| formula | space group | case | method | remark | result |
|---|---|---|---|---|---|
| Ti5TaAl6 | Cmmm, #65 | neutral antisite Al on the Ti sublattice (next to 8 Al, 1 Ta and 3 Ti), periodic cell with 36 atoms | r²SCAN | - | density of states within about 0.4 eV of the Fermi level 0.671 states/eV per atom |
| ordered InAs0.5Sb0.5 | P4/nmm, #129 | (100) surface, 11.3 Å thick layer | HSE06 | doubtful: it includes the strain energy of another functional's geometry | surface energy 0.34 J/m2 |
| In2Al5P3As4 | R3m, #160 | S-for-As substitution (site 3 of 4), sublattice concentration 1/12 | r2SCAN+SOC | doubtful: it includes the strain energy of another functional's geometry | substitution energy 0.55 eV |
| Sc2Pt9Ni | P4/mmm, #123 | Co-for-Pt substitution (site 1 of 4), sublattice concentration 1/18 | PBEsol | - | lattice constant a 3.914 Å; lattice constant c 11.61 Å; mean distance from the doped site to its 12 nearest neighbours 2.688 Å; change in volume per atom -0.939 % |